Simulation summary

c-boron nitride, N_{B}, M_tot = 1 μ_B at q = -1, M_tot = 0 μ_B at q = -2, metastable state at q = -2
functional: r²SCAN
mass-weighted displacement ΔQ between the charge states (-1/-2): 0.83 amu^½ Å
largest displacement of an atom between the charge states (-1/-2): 0.11 Å

quartz (silicon(IV) oxide) in No. 154, nearest-neighbor Vac_{Si}–P_{Si} pair, M_tot = 1 μ_B at q = 0, M_tot = 0 μ_B at q = -1, metastable state at q = -1
functional: r²SCAN
mass-weighted displacement ΔQ between the charge states (0/-1): 11.99 amu^½ Å
largest displacement of an atom between the charge states (0/-1): 1.71 Å